formula, space group, system, method, result
Ga3PTe3, No. 8, CB electrons, HSE06 + SOC, highest power factor normalised by the relaxation time at 300 K with a Seebeck coefficient of magnitude no less than 100 microvolts per K 6.6 ×10¹⁰ W/(m K² s)
BZO (BaZrO3), No. 167, CB electrons, HSE06 + SOC, thermopower at 600 K for a doping level of 1e+18 cm⁻³ -628 μV/K; thermopower at 600 K for a doping level of 1e+19 cm⁻³ -430 μV/K; thermopower at 600 K for a doping level of 1e+20 cm⁻³ -241 μV/K; thermopower at 600 K for a doping level of 1e+21 cm⁻³ -92 μV/K
Cu2HgSnS4, No. 31, holes, HSE06 + SOC, maximum power factor per unit relaxation time (PF/τ) at 300 K 9.1 ×10¹⁰ W/(m K² s); maximum power factor per unit relaxation time (PF/τ) at 600 K 28 ×10¹⁰ W/(m K² s); maximum power factor per unit relaxation time (PF/τ) at 900 K 45 ×10¹⁰ W/(m K² s)
La2InGe2, No. 127, -, DFT (r2SCAN), axial strain εa (%) at a volume strain of 1% 0.41; percent c-axis strain at 1% volumetric strain 0.18